{"formula": "Rh2CrO4", "sg": "I4_1/amd", "xc": "r²SCAN+U", "heat of formation [eV per atom]": -1.19}